{"compound": "monoclinic hafnia", "system": "Fe(i) center, orientation-averaged, defect charge +3, spin moment 3 μ_B, neglecting scattering by free electrons and holes", "method": "PBEsol (partly with r2SCAN force constants) + T-matrix and Boltzmann transport", "remark": "the same calculation in r2SCAN missed its lab check on dopants that give free carriers; the defect's scattering is probably a little low; leaves out scattering by the defect's spin or reorientation; the host's anharmonic force constants fit less well than usual", "critical defect density n_c for a 10% loss of lattice thermal conductivity (LTC) at 300 K [per cm³]": 3.4e+19, "critical defect density n_c for a 50% loss of lattice thermal conductivity (LTC) at 300 K [per cm³]": 5.4e+20}
{"compound": "gallium arsenide (GaAs)", "system": "Ru(Ga) center, spin-polarized, total moment 1 μB at charge state 0 and 2 μB at charge state -1", "method": "HISS", "remark": "the spin is unsure", "generalized coordinate change ΔQ, charge states 0/-1 [amu^½ Å]": 2.72, "maximum displacement of any atom between the q = 0 and q = -1 geometries [angstrom]": 0.13}
{"compound": "melt-quenched amorphous InGaZnO4 (quench rate 3 K/ps)", "system": "In atom (neighbours O at 2.03, 2.13, 2.16, 2.22 and 2.29 Å; nearest metal Zn at 3.07 Å; 2.91 Å from the defect) at interstitial H (charge +1; as a hydroxyl; nearest metals Zn at 2.4 Å, Zn at 2.4 Å, In at 2.6 Å, Zn at 2.7 Å and In at 2.9 Å)", "method": "HSE06 on r2SCAN geometries", "remark": "such values missed their lab check, which had only other elements; a learned potential made the glass", "¹¹⁵In nuclear quadrupole coupling constant (C_Q) [MHz]": -279, "quadrupolar asymmetry": 0.61}
{"compound": "hexagonal lanthana", "space_group": "P-3m1, #164", "system": "N(O) center, charge 0, spin 1/2, on the O site with 6 La at a mean 2.73 Å, about D3d symmetry, nucleus: La with 7 O at 2.36 to 2.74 Å, 4.78 Å from the atom with the most spin, mean of 6 alike", "method": "PBEsol on HSE06 geometries", "remark": "the isotropic part lacks core polarization", "¹³⁹La isotropic hyperfine coupling constant [MHz]": 0.50, "¹³⁹La dipolar hyperfine term A_dip (A∥ = A_iso + 2A_dip) [MHz]": 0.37}
{"compound": "substitutional N impurity at a lattice site 3.0 Å beneath the (10-10) surface of Ru", "system": "optimized geometry has N off its nominal site", "method": "rev-vdW-DF2", "remark": "this method missed its lab check on pure metals", "ΔE_sub (N from NH3(g) − 3/2 H2(g), Ru to Ru(s)) [eV]": 3.99, "E_segr from a like site at 4.6 Å depth to this site (negative if exothermic) [eV]": -0.05}
{"compound": "4H-silicon carbide", "system": "B(Si)–C(i) center, 4H polytype, charge -1, on the Si site with 4 C at 1.88 to 1.89 Å, atom: C with 1 B at 1.57 Å and 3 Si at 1.83 to 1.93 Å, 1.6 Å from the defect", "method": "PBEsol ΔSCF on r2SCAN geometries", "remark": "such values missed their lab check", "carbon 1s core-electron binding energy minus its value at the same site in the defect-free lattice [eV]": -0.71, "C 1s BE shift referenced to the mean over C sites in the pristine host [eV]": -0.68}
{"compound": "PF3/Rh(211)", "system": "supercell area of 1.07 nm²", "method": "optB88-vdW//rev-vdW-DF2", "average adsorption energy per adsorbate at a coverage of 0.9 nm⁻² (negative if bound) [eV]": -1.85, "average adsorption energy per adsorbate at a coverage of 1.9 nm⁻² (negative if bound) [eV]": -1.86, "average adsorption energy per adsorbate at a coverage of 2.8 nm⁻² (negative if bound) [eV]": -1.87, "average adsorption energy per adsorbate at a coverage of 3.7 nm⁻² (negative if bound) [eV]": -1.86, "average adsorption energy per adsorbate at a coverage of 4.7 nm⁻² (negative if bound) [eV]": -1.81, "average adsorption energy per adsorbate at a coverage of 5.6 nm⁻² (negative if bound) [eV]": -1.69}
{"compound": "β-Ga2O3", "space_group": "C2/m", "system": "H on O's site, threefold (two tetrahedral Ga neighbors) O site, charge +1", "method": "DFT (r2SCAN)", "H displacement from the ideal lattice site [angstrom]": 0.31}
{"compound": "N on O's site in amorphous In-Ga-Zn oxide (In:Ga:Zn = 1:4:1)", "system": "charge +1, as N bonded to an O, with O bonded to Ga at 1.92 Å, Zn at 2.50 Å, and N bonded to Ga at 1.88 Å, Zn at 1.92 Å, Ga at 1.99 Å", "method": "DFT (r2SCAN)", "remark": "a learned potential made the glass", "O–N bond length [angstrom]": 1.501, "highest harmonic vibrational frequency of the defect atoms (host fixed) [cm^-1]": 836, "atoms-in-molecules (AIM) charge on that oxygen atom [e]": -0.87, "atoms-in-molecules (AIM) charge on that nitrogen atom [e]": -0.94}
{"compound": "diamond cubic Si", "space_group": "Fd-3m", "system": "Ag on Si's site, charge -1, spin 1, about C3v symmetry, nucleus: Si with 4 Si at 2.35 to 2.36 Å, 3.85 Å from the atom with the most spin, mean of 6 alike", "method": "r2SCAN on HSE06 geometries", "remark": "the ground state is unsure; the isotropic part lacks core polarization", "²⁹Si isotropic hyperfine coupling constant [MHz]": -6.67, "²⁹Si dipolar hyperfine coupling T (A∥ = a_iso + 2T) [MHz]": -1.66}
{"compound": "cubic diamond (carbon)", "system": "B(C) center, charge state q = 0, spin S = 1/2", "method": "hybrid DFT (HSE06)", "remark": "its small supercell probably lowers the symmetry; rough, as its electronic state depends on the k-points; the force constants are rough", "radial force constant k_r between B and each of its 2 nearest C neighbours [eV/Å²]": 9.3, "k_stretch(B–C) for the 3rd nearest C [eV/Å²]": 14.6, "k_stretch(B–C) for the 4th nearest C [eV/Å²]": 7.0}
{"compound": "gaseous InF3(OMe2)", "system": "name: (dimethyl ether)trifluoroindium", "method": "r2SCAN-D4//ωB97X-D3(BJ)", "remark": "not checked against measurements", "IP_vert [eV]": 11.19, "adiabatic ionisation energy (cation relaxes to weakly associated fragments) [eV]": 10.07, "EA_v [eV]": 0.35, "adiabatic electron affinity EA_ad (anion fragments into a weakly bound complex) [eV]": 1.69, "vertical detachment energy of the anion (weakly bound fragments) [eV]": 3.78}
{"compound": "CNC(CH3)NCHO* on Ir(111)", "method": "RPBE//rev-vdW-DF2", "remark": "the same calculation in rev-vdW-DF2 missed its lab check", "formation energy with CH4(g), NH3(g), H2O(g) and H2(g) as reference species [eV]": 6.70}
{"compound": "tetragonal (P42/nmc) Hf0.5Zr0.5O2 with Ga on 3.12% of the cation sites and Ta on 3.12% of the cation sites", "system": "stress-free, one quasi-random Hf15Zr15GaTaO64 cell", "method": "DFT (PBEsol)", "remark": "the same calculation in r2SCAN+rVV10 missed its lab check", "tr(ε^S)/3 (static, relative)": 62.7, "lowest eigenvalue of the clamped static dielectric tensor": 19.1, "intermediate principal static κ at fixed strain": 70.2, "highest principal component of the static clamped-strain permittivity": 98.6}
{"compound": "Si3N4 film on the GaN(1-100) substrate", "system": "N atom (bonded to 3 Si at 1.74 to 1.82 Å; 4.8 Å into the amorphous Si3N4 from the interface) in a stack", "method": "HSE06 ΔSCF", "remark": "atoms' shifts narrowly missed their lab check; one small model of the interface; includes this model's interface dipole", "N 1s XPS peak shift toward higher binding energy from the average position inside the GaN [eV]": -0.19}
{"compound": "regular network O atom close to the interface of amorphous Al2O3 on amorphous InGaZn4O7", "system": "3.7 Å into the amorphous InGaZn4O7 from interface 1, total charge +1, reaction: O-H → H on another O, sought towards the channel's middle", "method": "DFT (r2SCAN)", "remark": "one path at one site in one model; not checked against measurements", "reverse barrier [eV]": 0.12}